First-principles data

* amorphous SiO2 with 4.1 OH per nm², reaction O-H* + Ru(EtCp)2 → O-Ru(EtCp)* + EtCpH (Ru(EtCp)2 = bis(ethylcyclopentadienyl)ruthenium) at a full inhibitor layer of benzotriazole (bound by benzotriazole + OH* → C6H4N3* + H2O; 2.1 per nm²), 1.45 nm² cell: optB88-vdW//r2SCAN+rVV10 (remark: not checked against measurements; one patch of a glass that a learned potential made; the separated products may be too high; the slab has a lower form) reaction energy from the separated reactants to the separated products 1.38 eV